DFT results

At the PBEsol+SOC level, C15b Laves phase Ni4MgCa shows a calculated band gap of 0.00 eV.

At the HSE level, NaCuF2 (R-3m) shows a calculated band gap of 3.58 eV.

According to HSE, tin sesquioxide (No. 14) has a calculated band gap of 2.05 eV.

At the PBEsol+DMFT level, AlTi2HfC4 (No. 47) (using the HfZr2AlC4 cell parameters) shows a calculated band gap of 0.00 eV.